DFT results

Crystal  Space group  Theory  Lattice constant a [angstrom]  c-axis length [angstrom]  Theoretical density [g/cm3]  Mean distance to the closest neighbouring atom [angstrom]
ordered Cd0.25Zn0.75O  P3m1  PBEsol  3.299  10.90  6.018  1.988